Simulation summary

| crystal | space group | case | method | remark | result |
|---|---|---|---|---|---|
| tetragonal La2ZnSiO6 | P4/mmm, no. 123 | - | PBEsol | doubtful | harmonic mean of the directional hole effective masses 0.652 mₑ |
| orthorhombic Ba2SrTi3O9 | Cmmm, no. 65 | external pressure of 20 GPa | PBEsol | doubtful | harmonic mean of the directional hole effective masses 1.065 mₑ |
| ThGeO4 | I41/a | +1.5% biaxial strain in the (001) plane | r2SCAN+D3(BJ) | doubtful | harmonic mean of the directional hole effective masses 1.732 mₑ |
| monoclinic SnSi5C6 | C2, no. 5 | external pressure of 15 GPa | GLLB-SC | - | harmonic mean of the directional hole effective masses 0.483 mₑ |
| orthorhombic ordered ZnS0.2Se0.4Te0.4 | Imm2, no. 44 | - | LDA | - | harmonic mean of the directional hole effective masses 0.192 mₑ |
| rhombohedral perovskite lanthanum aluminum oxide | - | (0001) biaxial strain, ε_∥ = +1.6%, ε_⊥ = 0 | PBE | doubtful | harmonic mean of the directional hole effective masses 1.095 mₑ |
| monoclinic WSSe | Cm, no. 8 | [010] axis strained by +3%, remaining dimensions unchanged | PBE+D3(BJ) | - | harmonic mean of the directional hole effective masses 0.700 mₑ; strain energy E_s 10.91 meV per atom; σ_uniaxial (tensile > 0) 5.985 GPa |
| In3GaAl2N6 | Cm | +1.2% biaxial strain in the (001) plane | rev-vdW-DF2 | - | harmonic mean of the directional hole effective masses 0.367 mₑ |